First-principles data

Q: What does HSE06 hybrid DFT give for C9Si (R3m)?
A: The E_f is 0.3 eV atom⁻¹.

Task: estimate the r2SCAN meta-GGA result for Y2Ir2Zn (Immm).
Answer: E_f -0.9 eV atom⁻¹

Q: What does HSE06 hybrid DFT give for Nb4B2SnAs (P-6m2) (remark: doubtful: it includes the strain energy of another functional's geometry)?
A: The E_f is -0.7 eV atom⁻¹.

Q: What does DFT-LDA give for Ta2W4Mo (R-3m) (remark: doubtful: it includes the strain energy of another functional's geometry)?
A: The E_f is -0.1 eV atom⁻¹.

Q: What does r²SCAN-L give for Mg2SiO4 (P-3m1)?
A: The E_f is -2.9 eV atom⁻¹.
In experiments on Mg2SiO4 (olivine, Pnma), the formation enthalpy is -508.2 kcal/mol (298 K).

Task: estimate the LAK result for ZrPt2Ag (I4/mmm).
Answer: E_f -0.8 eV atom⁻¹

Task: estimate the r2SCAN meta-GGA result for ZnCdSSe (Pmm2).
Answer: E_f -0.8 eV atom⁻¹

Task: estimate the DFT (PBEsol) result for Ca4ZnCd3Si4 (Imm2).
Answer: E_f -0.4 eV atom⁻¹

Q: What does PET-OMat-S (machine-learned potential) give for CdSnGe2As4 (I-4) (remark: doubtful: it relaxed to a cell whose proportions differ from the given one's by over 8%)?
A: The E_f is 0.0 eV atom⁻¹.

Task: estimate the r²SCAN+SOC result for TiNbMg (Imm2) (remark: doubtful: it includes the strain energy of another functional's geometry).
Answer: E_f 0.2 eV atom⁻¹

Task: estimate the SevenNet-l3i5 (machine-learned potential) result for Cs2K2OCl2 (I4/mmm).
Answer: E_f -1.6 eV atom⁻¹

Q: What does vdW-DF3-opt2 give for GaAl3N3P (Amm2)?
A: The E_f is -0.9 eV atom⁻¹.

Q: What does r²SCAN+D3(BJ) give for GeSn2S5Se (P3m1)?
A: The E_f is -0.5 eV atom⁻¹.

Q: What does PET-OMAD-S (machine-learned potential) give for InTlS2 (I4/mcm)?
A: The E_f is -0.2 eV atom⁻¹.

Q: What does DFT-LDA give for AlVO4 (F-43m)?
A: The E_f is -2.9 eV atom⁻¹.

Task: estimate the r2SCAN meta-GGA result for Ca2Cd2AsS2Cl (Imm2).
Answer: E_f -1.4 eV atom⁻¹